Calculated properties

When monoclinic Cs$_3$Ce$_2$ThS$_6$ (cesium cerium thorium sulfide) (C2/m) is calculated with r2SCAN+rVV10, the modulus of the Ce atomic spin moment with SO coupling is 1.06 Bohr magnetons.